## CsHf$_{12}$Ga$_3$C$_6$Bi$_6$ (No. 189)
r2SCAN+rVV10 results
formation energy from the elements: -0.8 eV atom⁻¹

## Na$_3$Ga$_3$WO$_6$(AsO$_4$)$_2$ (No. 150)
r2SCAN results
formation energy from the elements: -2.0 eV atom⁻¹

## Hf8Si7Se9 (P-4m2)
r2SCAN+rVV10 results
formation energy from the elements: -1.1 eV atom⁻¹

## ScZr3Ru4Te4 (P-43m)
r2SCAN results
formation energy from the elements: -0.8 eV atom⁻¹

## Ba$_4$Pb$_3$TiO$_{12}$ (No. 167)
HSE06 results
formation energy from the elements: -2.1 eV atom⁻¹

## beta-SnS (Cmcm)
optB86b-vdW results
formation energy from the elements: -0.5 eV atom⁻¹
expt.: SnS (Pnma): formation enthalpy -100 kJ/mol (298 K)

## Mn$_3$Rh$_2$Ir$_2$ (No. 139)
r2SCAN results
formation energy from the elements: -0.4 eV atom⁻¹

## Pt$_4$Si (No. 65)
r2SCAN results
formation energy from the elements: -0.5 eV atom⁻¹